DFT results

Calculations on strontium nitride iodide [R-3m, #166] with HSE06 (remark: doubtful) yield a direction-averaged hole mass m_h (harmonic mean) of 2.928 m₀.

Calculations on trichloromethane [P6_3, #173] (at 3 GPa) with TASK (remark: doubtful) yield a direction-averaged hole mass m_h (harmonic mean) of 3.293 m₀.

With PBEsol, we obtain for PbLi2GeS3Se [Cmc2_1, #36] (ordered, space group Cm, 39% unlike pairs) a direction-averaged hole mass m_h (harmonic mean) of 0.606 m₀ and a configurational energy relative to the ordered Cm structure containing 50% unlike pairs of 0.628 meV/atom.

With r2SCAN+D3(BJ), we obtain for C4H4GaI3N2 [P-1] (-3.6% biaxial strain in the (010) plane) (remark: doubtful) a direction-averaged hole mass m_h (harmonic mean) of 1.739 m₀.

With r2SCAN, we obtain for BiLuC3N6 [R3, #146] ((0001)-plane biaxial strain: -2%) (remark: doubtful) a direction-averaged hole mass m_h (harmonic mean) of 1.892 m₀.

With MS1, we obtain for niobium oxide tribromide [Aem2, #39] (with the lattice vectors of VOBr3) a direction-averaged hole mass m_h (harmonic mean) of 2.327 m₀.

Calculations on BiGaPt2Zr2 [I-42d, #122] ((110)-plane biaxial strain: -1%) with r2SCAN+D3(BJ)-ATM yield a direction-averaged hole mass m_h (harmonic mean) of 0.479 m₀, an E_strain of 3.239 meV/atom and an average of the two in-plane principal stresses (tension taken as positive) of -2.497 GPa.

Calculations on C6H14N4O6 [P2_1/c, #14] ((100)-plane biaxial strain: +1.5%) with r2SCAN+D3(BJ) (remark: doubtful) yield a direction-averaged hole mass m_h (harmonic mean) of 5.624 m₀.

With LDA, we obtain for Sr3SiO [Pnma, #62] (+6.75% shear, axes [010] and [001]) (remark: doubtful: the gap is so narrow that the bands may be inverted) a direction-averaged hole mass m_h (harmonic mean) of 0.141 m₀.

With PBEsol, we obtain for ZnMgTe2O8 [P2, #3] (remark: doubtful) a direction-averaged hole mass m_h (harmonic mean) of 4.664 m₀.

With LDA, we obtain for lead(II) zirconate [P4mm, #99] (with the lattice vectors of PbSnO3) a direction-averaged hole mass m_h (harmonic mean) of 0.504 m₀.

Calculations on Bi7PS12 [Pm, #6] with r2SCAN+D3(BJ) yield a direction-averaged hole mass m_h (harmonic mean) of 1.461 m₀.

With PBEsol, we obtain for triclinic CaGe2O5 a direction-averaged hole mass m_h (harmonic mean) of 2.711 m₀ and a median optical excitation energy of 9.466 eV.

With TM, we obtain for Au2AsPO8 [P-4, #81] a direction-averaged hole mass m_h (harmonic mean) of 3.116 m₀.

With PBEsol, we obtain for Zn4S3Se [P3m1, #156] a direction-averaged hole mass m_h (harmonic mean) of 0.375 m₀.

Calculations on chalcopyrite copper aluminum selenide with r2SCAN yield a direction-averaged hole mass m_h (harmonic mean) of 0.489 m₀.